Computed values

Mg2WMoO8 (magnesium tungsten molybdenum oxide) (space group C2, no. 5) by GGA-PBE -> mean distance from Mg to its 8 nearest neighbours 2.384 Å